Task: estimate the r2SCAN+rVV10 result for a C atom (in C13H17HfO; bonded to H, 2 C and Hf; one of 8 alike) of reacted Hf(MeCp)2Me(OMe) (split into C13H17HfO (on O) and CH3 (on Ru)) on (2×2)-O_hcp/Ru(0001) at θ_O = 0.25 (surface coverage 0.57 nm⁻²) (remark: other products may be lower).
Answer: d_C-H 1.08 Å, C-C bond length (min) 1.41 Å, largest bond length d(C–C) 1.43 Å, d_C-Hf 2.51 Å and height along the surface normal, measured from the adsorbate-free slab's topmost heavy atom 4.0 Å

Task: estimate the r2SCAN+rVV10 result for a C atom (in C2H5; bonded to 3 H and C) of reacted AlEt3 (split into C4H10AlCl (with Cl from the slab, with no bond to the surface) and C2H5 (on Si)) on Si₀.₅Ge₀.₅(100)-(2×1):Cl with one Cl per dimer atom (surface coverage 0.82 nm⁻²) (remark: one random arrangement of the alloy; other products may be lower).
Answer: d_C-H 1.09 Å, bonded C–C distance 1.52 Å and height along the surface normal, measured from the adsorbate-free slab's topmost heavy atom 0.1 Å

Task: estimate the r2SCAN+rVV10 result for a C atom (bonded to 2 H and 2 F) of intact adsorbed CH2F2 on bare α-Al2O3(0001) (coverage 0.73 per nm²).
Answer: d_C-H 1.09 Å, shortest C–F bond 1.33 Å, longest C-F bond distance 1.47 Å and height along the surface normal, measured from the adsorbate-free slab's topmost heavy atom 2.5 Å

Task: estimate the r2SCAN+rVV10 result for a C atom (in C9H24N3Zr; bonded to 3 H and C; one of 3 alike) of the adsorbed product of the step O-H* + Zr(NEtMe)4 → O-Zr(NEtMe)3* + HNEtMe on amorphous Ta₂O₅ with 4.7 OH groups/nm² (surface coverage 0.79 nm⁻²) (remark: one small patch, and a learned potential made the glass; the surface is metastable, as it has a lower form; the product may have lower forms).
Answer: d_C-H 1.09 Å, bonded C–C distance 1.52 Å and height along the surface normal, measured from the adsorbate-free slab's topmost heavy atom 0.9 Å

Q: What does r2SCAN+rVV10 give for a C atom (in CH3; bonded to 3 H, and to Ga of the surface) of reacted AlMe2(OiPr) (split into C4H10AlO (on Ga and O) and CH3 (on Ga)) on adsorbate-free β-Ga₂O₃(010) (surface coverage 0.73 nm⁻²) (remark: the surface is metastable, as it has a lower form; other products may be lower)?
A: The d_C-H is 1.09 Å, the interatomic distance of the C-Ga bond (adsorbate to substrate) is 1.94 Å and the height along the surface normal, measured from the adsorbate-free slab's topmost heavy atom is 1.5 Å.

Task: estimate the r2SCAN+rVV10 result for a C atom (bonded to H, 2 C and Co; one of 5 alike) of intact adsorbed CoCp(CO)2 on bare MgO(100) (coverage 0.71 per nm²).
Answer: d_C-H 1.08 Å, C-C bond length (min) 1.40 Å, largest bond length d(C–C) 1.44 Å, d_C-Co 2.09 Å and height along the surface normal, measured from the adsorbate-free slab's topmost heavy atom 5.1 Å

Task: estimate the r2SCAN+rVV10 result for a C atom (in C2H6In; bonded to 3 H and In; one of 2 alike) of the adsorbed product of the step N-H* + InMe3 → N-InMe2* + CH4 on TiN(111), with a full layer of NH in the places of the next N (coverage 1.08 per nm²) (remark: an idealized termination; the product may have lower forms).
Answer: d_C-H 1.09 Å, d_C-In 2.19 Å and height along the surface normal, measured from the adsorbate-free slab's topmost heavy atom 3.0 Å

Task: estimate the r2SCAN+rVV10 result for a surface C atom (bonded to 3 H, and to C of the adsorbate; 1.0 Å above the adsorbate-free surface's top heavy atom) beside reacted EtCOOH (turned into C4H9O2 (with CH3 from the slab, on Si)) on amorphous SiO₂ with surface densities of 2.1 OSi(CH3)3 and 2.1 OH per nm² (surface coverage 0.69 nm⁻²) (remark: one small patch, and a learned potential made the glass; the surface is metastable, as it has a lower form; other products may be lower).
Answer: d_C-H 1.09 Å and d(C_surf–C_ads) 1.52 Å

Q: What does r2SCAN+rVV10 give for a C atom (bonded to H, 2 C and Hf, and to Mo of the surface) of intact adsorbed Hf(MeCp)2Me(OMe) on bare Mo(110) (coverage 0.65 per nm²) (remark: partly dissociated, with a bond stretched by over 18%; at best metastable, as a reacted form is lower)?
A: The d_C-H is 1.14 Å, the bonded C–C distance is 1.43 Å, the d_C-Hf is 2.49 Å, the interatomic distance of the C-Mo bond (adsorbate to substrate) is 2.52 Å and the height along the surface normal, measured from the adsorbate-free slab's topmost heavy atom is 2.6 Å.

Task: estimate the r2SCAN+rVV10 result for a C atom (bonded to 3 H and O) of intact adsorbed MeOH on chlorinated monoclinic HfO2(-111), with 2.3 terminal Cl and 6.9 bridging Cl per nm² (coverage 0.76 per nm²).
Answer: d_C-H 1.09 Å, d_C-O 1.44 Å and height along the surface normal, measured from the adsorbate-free slab's topmost heavy atom 1.7 Å

Task: estimate the r2SCAN+rVV10 result for a C atom (in C12H29N3Ta; bonded to 3 H and C; 4.4 Å above the adsorbate-free surface's top heavy atom; one of 5 alike) of reacted Ta(NtBu)(NEt2)3 (split into C12H29N3Ta (on Si) and C4H10N (on Si)) on bare Si(100), with buckled dimers (p(2×2)) (coverage 0.42 per nm²) (remark: other products may be lower).
Answer: d_C-H 1.09 Å and bonded C–C distance 1.52 Å